compound, symmetry, case, measured, method, result
ordered W₀.₅Mo₀.₅O₃, P4cc, at 2.5 GPa, -, GGA-PBEsol, cell length a 5.148 Å; c-axis lattice parameter 7.858 Å; ρ_calc 5.992 g/cm^3; mean distance to the closest neighbouring atom 1.816 Å
NiFe, P4/mmm, -, "NiFe (tetrataenite, P4/mmm): density 8.28 g/cm³", GGA-PBE, cell length a 2.467 Å; c-axis lattice parameter 11.15 Å; ρ_calc 8.404 g/cm^3; mean distance to the closest neighbouring atom 2.467 Å; minimum distance from Ni to its nearest neighbors 2.467 Å; maximum first-shell Ni–neighbour separation r_max 2.526 Å
AgGaSeTe, P3m1, -0.8% uniaxial strain along [0001], -, GGA-PBEsol, cell length a 3.854 Å; c-axis lattice parameter 6.821 Å; ρ_calc 7.271 g/cm^3; mean distance to the closest neighbouring atom 2.754 Å; minimum distance from Ag to its nearest neighbors 2.802 Å; maximum first-shell Ag–neighbour separation r_max 3.185 Å
rocksalt ZrN, -, -, "a = 4.567 Å (NaCl type), density 7.3 g/cm³ (B1, X-ray)", DFT-LDA, cell length a 4.531 Å; ρ_calc 7.514 g/cm^3; mean distance to the closest neighbouring atom 2.265 Å
PbSnSSe, P-6m2, at 1 GPa, -, r2SCAN+rVV10, cell length a 3.814 Å; c-axis lattice parameter 21.24 Å; ρ_calc 5.424 g/cm^3; mean distance to the closest neighbouring atom 2.678 Å; minimum distance from Sn to its nearest neighbors 2.704 Å; maximum first-shell Sn–neighbour separation r_max 2.704 Å
SnWO5, Pm, +2.4% uniaxial strain along [001], -, GGA-PBEsol, cell length a 3.788 Å; unit-cell parameter b 3.787 Å; c-axis lattice parameter 6.893 Å; ρ_calc 6.529 g/cm^3; mean distance to the closest neighbouring atom 1.897 Å; minimum distance from O to its nearest neighbors 1.794 Å
LiCdCoF₆, P3̄1c, no spin, "LiCdCoF6 (LiCaAlF6 type, P-31c): a = 5.086 Å", GGA-PBE, cell length a 5.076 Å; c-axis lattice parameter 9.627 Å; ρ_calc 4.518 g/cm^3; mean distance to the closest neighbouring atom 1.925 Å
CoPt₃Si₈, Cmmm, +3% uniaxial strain along [001], -, GGA-PBE, cell length a 8.060 Å; unit-cell parameter b 11.25 Å; c-axis lattice parameter 4.109 Å; ρ_calc 7.747 g/cm^3; mean distance to the closest neighbouring atom 2.401 Å; minimum distance from Si to its nearest neighbors 2.327 Å